Simulation summary

Cu16Fe7InSe32Sn8 (I-42m) / r²SCAN / density 5.58 g/cm³ / energy above competing phases 33 meV/atom / cohesive energy 3.56 eV/atom / states at Fermi level 0.08 per eV per atom
As3Be2PSn2 (C2) / r²SCAN / formation energy -0.26 eV per atom
O4TiV2 (Cmmm) / HSE06 / calculated least direct gap 1.66 eV / density 4.61 g/cm³ / energy above competing phases 49 meV/atom
Fe3In2Mn4 (P-1), (010) face / r²SCAN / surface energy 1.29 J/m²
LiN4ReSr2 (P21/m) / r²SCAN+rVV10 / formation energy -1.07 eV per atom
Co3Ni (P63/mmc), (20-21) face / r²SCAN / work function 4.77 eV
Hf15Ir16La8Sr (P-4m2) / PBEsol / shear modulus 29 GPa / Young's modulus 81 GPa
NY2 (R-3m), (10-17) face / r²SCAN / work function 3.00 eV
N3YZr2 (P-3m1), (01-12) face / r²SCAN / adsorption energy of whole H2 in r2SCAN -0.11 eV
CuGaPd3 (Cmmm), (010) face / r²SCAN / work function 4.73 eV
Ag15CdIn15S16Se16Sn (C2), spin polarization neglected / HSEsol / density 5.42 g/cm³
CaO6V2 (C2/m) / derived from HSE06, and from the study of self-trapping (r²SCAN, with the carrier's self-interaction removed), with any spin-orbit correction / calculated band gap, with any spin-orbit shift, less the depth of the self-trapped electron's level 3.12 eV